optB86b-vdW predicts that orthorhombic palladium disulfide has a magnetic moment of 0.0 μB/atom.
r2SCAN predicts that tetragonal Al4 Fe1 Sc2 Si2 [I4/mmm] has a magnetic moment of 0.0 μB/atom.
r2SCAN gives CsPbIBr2 [Pnma] a magnetic moment of 0.0 μB/atom.
r2SCAN+rVV10 predicts that monoclinic Ba2 Ge1 Se2 Te2 [P2_1/m] has a magnetic moment of 0.0 μB/atom.
r2SCAN gives cubic B1 N7 Zr8 [Fm-3m] a magnetic moment of 0.0 μB/atom.
r2SCAN+rVV10 predicts that orthorhombic Ni1 Sr3 Zn2 [Pnma] (remark: the magnetic order is undecided) has a magnetic moment of 0.0 μB/atom.
PBEsol predicts that La7Ti8RuSb8O48 [C2] (remark: the magnetic order is undecided) has a magnetic moment of 0.0 μB/atom.
r2SCAN predicts that orthorhombic S2 Sc4 Se1 [Cmcm] has a magnetic moment of 0.0 μB/atom.
r2SCAN+rVV10 gives tetragonal Au1 Bi2 [I4/mmm] a magnetic moment of 0.0 μB/atom.
HSEsol predicts that monoclinic In4 S2 Se3 [P2_1/m] has a magnetic moment of 0.0 μB/atom.
HSE06 gives monoclinic O6 Ti1 V2 [Cm] a magnetic moment of 0.0 μB/atom.
r2SCANh gives triclinic Bi15 O24 Y1 [P1] a magnetic moment of 0.0 μB/atom.
r2SCAN+rVV10 gives cubic yttrium hexaboride [Pm-3m] a magnetic moment of 0.0 μB/atom.
r2SCAN+U predicts that monoclinic trivanadium heptoxide [C2/c] (remark: the magnetic order is undecided) has a magnetic moment of 0.1 μB/atom.
r2SCAN predicts that CsHgScTe3 [Cmcm] has a magnetic moment of 0.0 μB/atom.
r2SCAN gives orthorhombic In1 Mg1 Ni1 [Fddd] a magnetic moment of 0.0 μB/atom.
r2SCAN gives tetragonal N1 O1 Ti8 [P4/mmm] (remark: the magnetic order is undecided) a magnetic moment of 0.0 μB/atom.
r2SCAN predicts that rhombohedral Al36 Rh1 Ti36 Zr35 [R-3m] (remark: the magnetic order is undecided) has a magnetic moment of 0.0 μB/atom.
r2SCAN+rVV10 gives rock-salt SnSe [Fm-3m] a magnetic moment of 0.0 μB/atom.
HSE06 gives rhombohedral As1 In1 Se1 Zn1 [R3m] a magnetic moment of 0.0 μB/atom.
r2SCAN predicts that rhombohedral Ga1 In1 O2 [R32] has a magnetic moment of 0.0 μB/atom.
r2SCAN gives RbCu3S2 [C2/m] a magnetic moment of 0.0 μB/atom.
r2SCAN gives orthorhombic Au3 In5 La2 [Cmc2_1] a magnetic moment of 0.0 μB/atom.
r2SCAN+rVV10 predicts that tetragonal Ag2 Hg1 Si1 Te4 [I-42m] has a magnetic moment of 0.0 μB/atom.